Sr3La3ScTe8 in R-3m by r2SCAN+rVV10 → modulus of rigidity (G) 22.7 GPa, E-modulus 57.6 GPa, Poisson ratio (ν) 0.27, D_calc 5.30 g/cm³, K 41.4 GPa, Ranganathan–Ostoja-Starzewski anisotropy index 1.8
yttrium metaphosphate (YP3O9) in P2_1/m by r2SCAN → modulus of rigidity (G) 24.1 GPa, E-modulus 63.2 GPa, Poisson ratio (ν) 0.31, D_calc 2.88 g/cm³, K 52.7 GPa, Ranganathan–Ostoja-Starzewski anisotropy index 3.0
MgIn3Bi in P-1 by r2SCAN+rVV10 → modulus of rigidity (G) 9.7 GPa, E-modulus 26.9 GPa, Poisson ratio (ν) 0.39, D_calc 7.31 g/cm³, K 39.5 GPa, Ranganathan–Ostoja-Starzewski anisotropy index 1.3
Sc4Pd3Cu intermetallic in P4/mmm by r2SCAN → modulus of rigidity (G) 43.8 GPa, E-modulus 117 GPa, Poisson ratio (ν) 0.33, D_calc 6.62 g/cm³, K 115 GPa, Ranganathan–Ostoja-Starzewski anisotropy index 0.05